crystal  space group  system  theory  remark  result
a free-standing (010) film of 6 cation layers cut from polar orthorhombic (Pca21) ZrO2  -  polar axis c, at +1.5% biaxial strain, bare  LDA on r2SCAN+rVV10 geometries  not checked against measurements; it may have no barrier to the lower form; only metastable  surface energy per unit area (mean of both faces, relative to the equally strained crystal) 1.8 J/m²; energy relative to the unstrained bulk monoclinic (P21/c) phase 610.0 meV per cation; magnitude of the vacuum potential step across the slab 0.00 eV
*CH3O → *CH3 + *O over W(110)  -  -  harmonic transition-state theory on RPBE//rev-vdW-DF2  -  log10 of the forward rate constant in s⁻¹ at 200 °C 3.1; log10 of the forward rate constant in s⁻¹ at 300 °C 5.0; log10 of the forward rate constant in s⁻¹ at 400 °C 6.3; log10 of the reverse reaction rate per site in s⁻¹ at unit coverages and 300 °C -9.2
clean (110) surface of molybdenum  -  tetrakis(dimethylamido)hafnium adsorbed on a full inhibitor layer of trimethoxy(propyl)silane (bound by Si(nPr)(OMe)3 → SiC5H13O2* + CH2O* + ½ H2; 2.0 per nm²), A = 1.54 nm² per cell  r2SCAN+rVV10  -  shortest Hf–H distance between the molecule and an inhibitor (Hf in the molecule, H in the inhibitor) 2.91 Å; elevation of the precursor's Hf above the highest non-hydrogen atom of the undisturbed layer 2.0 Å; q_Bader of the adsorbed molecule 0.02 e
TiO2 in the rutile structure with La on 2 of the Ti sites and 1 O site left vacant in 8 formula units  -  most stable of the configurations tested, unstressed, P1 space group  DFT (PBEsol)  not checked against measurements; the rutile cell is probably only metastable; the rutile cell is partly reconstructed  computed band gap 2.6 eV
Al substituting for Si at the Σ9 (221)[1-10] symmetric tilt grain boundary in fluorite CoSi2  -  1 solute atom per 1.27 nm²  RPBE  not checked against measurements  Rice-Wang change in cleavage work per impurity atom (negative when embrittling), impurity at its minimum-energy site on either cleaved surface 0.34 eV
gaseous SnCl2I2  -  name: dichlorodiiodotin  binary-encounter-Bethe (BEB) theory on Hartree-Fock orbitals with an ωB97M-V threshold  not checked against measurements  electron-impact TICS at 12 eV 0.810 Å²; electron-impact TICS at 15 eV 3.74 Å²; electron-impact TICS at 20 eV 8.79 Å²; electron-impact TICS at 30 eV 14.7 Å²; electron-impact TICS at 50 eV 18.6 Å²; electron-impact TICS at 70 eV 18.7 Å²
HF2⁻-mediated Y–O bond cleavage in the Y(OH)2(H2O)-OSi(OH)3 cluster model of yttrium silicate in aqueous solution  -  3 additional explicit H₂O, etchant at 1 mol L⁻¹, path starting with binding of the new group at the metal center  LC-ωPBE-D3(BJ)/SMD//B3LYP-D4  this method missed its lab check; the change with temperature is unreliable; the metal has fewer neighbors than in many solids, so may react far more easily than its film; the metal may hold too few waters; ωB97M-V's barriers on metals are below measured ones; forms with a further bridge, which can be much lower, were left out  log10 k (Eyring, per bond, k in s⁻¹, 80 °C, 1 M etchant) 6.6
[WO2F(OH)(H2O)2] in water  -  geometry: distorted octahedral, multiplicity: 1  B3LYP-D4/C-PCM with no outer waters  -  W–F bond distance 1.933 Å; W–O(oxo) bond distance 1.733 Å; bond length R(W–OH) 1.921 Å; shortest W–O(aqua) bond length 2.318 Å; d_max(W–OH2) 2.351 Å
ion-pair production in the gas phase (e + WO2F2 → WOF2⁺ + O⁻ + e)  -  -  ωB97M-V//ωB97X-D3(BJ)  not checked against measurements  thermodynamic threshold (T = 0 K) 14.70 eV
intact Ga–O bond near the amorphous HfO2/amorphous InGa3Zn2O8 interface  -  1.6 Å into the amorphous InGa3Zn2O8 from interface 2, total charge 0, reaction: Ga-O + H2O → Ga-OH + H-O  r2SCAN meta-GGA  one path at one site in one model; only H's modes are counted, with one too many at the saddle; not checked against measurements  zero-point energy of the transition state minus that of the reactant state, with hydrogen 0.010 eV; zero-point energy correction to the forward activation energy, with deuterium 0.007 eV; zero-point shift of the backward barrier, protium 0.047 eV; ΔZPE‡_rev (D) 0.033 eV; ZPE correction to the reaction energy (H) -0.037 eV; zero-point energy correction to the reaction energy, with deuterium -0.026 eV
gas-phase dissociative electron attachment e⁻ + Zr(NMe2)(OH) → Zr(NMe2) + OH⁻  -  -  ωB97M-V//ωB97X-D3(BJ)  not checked against measurements; a ground state's spin is unsure; spin-contaminated  thermodynamic threshold (T = 0 K) 3.73 eV
the gas-phase dissociative ionization e⁻ + Ga(vinyl)2 → Ga(vinyl) + C2H3⁺ + 2 e⁻  -  -  r2SCAN-D4//ωB97X-D3(BJ)  not checked against measurements  thermodynamic threshold (T = 0 K) 10.51 eV
tetragonal (P42/nmc) HfO2 with In on 12.5% of the cation sites and Ta on 12.5% of the cation sites  -  stress-free, one quasi-random Hf24In4Ta4O64 cell  HSE06 on r2SCAN+rVV10 geometries  not checked against measurements; the tetragonal cell is distorted, and is tetragonal only on average  energy of the highest filled state with respect to the polar Pca2_1 phase's, with the anions as the alignment reference 0.00 eV; CBM relative to the polar Pca21 phase's CBM, anion-aligned 0.00 eV
cubic Y2O3  Ia-3  Be on Y's site, on the 8a site with 6 O neighbours at a mean 2.28 Å  DD-RSH-CAM  the host's gap may be too wide; this method missed its lab check  E(3+/2+) - E_VBM 1.97 eV; E_CBM - E(3+/2+) 5.11 eV; E(0/−) - E_VBM 2.55 eV; E_CBM - E(0/−) 4.53 eV
ruthenium (Ru)  Fm-3m  (111) lamella of four hexagonal-stacked layers, two-interface total  r2SCAN meta-GGA  rough  dilatation normal to the fault plane -0.17 Å
distorted form of the adsorbate-free c-TaN(100) surface  -  F atom (bonded to Ta of the surface; one of 3 alike) of reacted ClF3 (split into Cl (on Ta) and 3 × F (on Ta)), coverage = 0.65/nm2  r2SCAN ΔSCF on r2SCAN+rVV10 geometries  not checked against measurements; the thin slab distorts; the surface is metastable, as it has a lower form; the slab is probably too thin, so it may be 0.4 eV off; other products may be lower  core-level shift (CLS) of F 1s, after addition of the surface's pre-adsorption work function, with respect to the mean over the distinct F atoms bound to Cl in the free ClF3 molecule -5.63 eV; initial-state part of the F 1s shift (relative to F bonded to Cl in gaseous ClF3, the mean over its unlike such atoms, after adding the adsorbate-free surface's work function) -3.13 eV; final-state (screening) part of the F 1s shift (relative to F bonded to Cl in gaseous ClF3, the mean over its unlike such atoms, after adding the adsorbate-free surface's work function) -2.50 eV
amorphous SiOCN with 11 at.% H (Si40O40N18C10H14 model)  -  one CO2 molecule, static, min.-energy site, 1 cell, d(center–nearest atom) = 2.89 Å in pristine glass, min. contact d(O···H) = 2.57 Å  r2SCAN+rVV10  the glass is a bond-switching model; for the intact gas, which may also react with the glass  ω_harm of the guest (7th highest mode, fixed host) 70 cm-1; ω_harm of the guest (8th highest mode, fixed host) 60 cm-1; ω_harm of the guest (9th highest mode, fixed host) 50 cm-1
Si(100)-(2×1), with one H on each dimer atom  -  band of the bend of CH bonded to two C and Ru (mixed with the C-C stretch of CH bonded to two C and Ru; skeletal bend at CH bonded to two C and Ru; the highest in wavenumber of 6 such; 2 modes per cell) at the reacting site after the step Si-H* + RuCp2 → Si-Ru(C5H5)* + CpH, 1.2 nm² cell  r2SCAN+rVV10  the product may have lower forms  mean harmonic wavenumber weighted by IR intensity 1431 cm-1; harmonic freq. (deuterated, H → D) 1308 cm-1
gas-phase dissociative ionization e⁻ + Si(iPr)3 → Si(iPr)2 + iPr⁺ + 2 e⁻  -  -  PBE0-D3(BJ)//ωB97X-D3(BJ)  not checked against measurements  thermodynamic threshold (T = 0 K) 9.77 eV
Si0.5Ge0.5(100)-(2×1), with one H on each dimer atom  -  surface Ge atom (bonded to H and 2 Ge, and to Si of the adsorbate; 0.1 Å above the adsorbate-free surface's top heavy atom) beside reacted SiF2 (inserted into a surface Ge-Si bond), coverage 0.82 per nm²  r2SCAN on r2SCAN+rVV10 geometries  one random arrangement of the alloy; other products may be lower  Q_Bader of Ge (ground state) 0.16 e; Bader charge of Ge with the core hole (hole charge included) -0.27 e
ZrF4 adsorbed on Si-terminated ZrSi2(021) (axes c < a < b)  -  -  optB88-vdW//rev-vdW-DF2  the same calculation in rev-vdW-DF2 missed its lab check on binding energies  ΔG_ads (harmonic approximation, 200 °C, 10 Pa) 0.09 eV; ΔG_ads (harmonic approximation, 300 °C, 10 Pa) 0.36 eV; ΔG_ads (harmonic approximation, 400 °C, 10 Pa) 0.62 eV
gas-phase reaction SiMe3(NHSiMe3) + H2O → SiMe2(NHSiMe3)(OH) + CH4  -  -  ωB97M-V//PBE0-D3(BJ)  not checked against measurements; the barrier from the reactants' complex may be much higher  one-step enthalpic barrier at 298 K, measured from the isolated reactants 179.8 kJ/mol; ΔG‡ (298 K, 1 bar), one step, relative to separated reactants 229 kJ/mol; ΔG‡ (500 K, 1 bar), one step, relative to separated reactants 264 kJ/mol; ΔG‡ (700 K, 1 bar), one step, relative to separated reactants 299 kJ/mol
dissociative electron attachment to gas-phase TeCl(SH) producing TeCl⁻ and SH  -  -  PBE0-D3(BJ)//ωB97X-D3(BJ)  not checked against measurements  thermodynamic threshold (T = 0 K) 0.02 eV
Ir(111), with a quarter layer of O in fcc hollows (2×2)  -  etch step HF(g) → F (on 1 Ir) + H (on 1 O) (HF splitting its H-F bond, starting over Ir and O), surface area of 1.02 nm² per cell  rev-vdW-DF2//r2SCAN+rVV10  not checked against measurements  energy of adsorption before the reaction step (negative if bound) -0.26 eV; energy of reaction, separated reactants to product -0.39 eV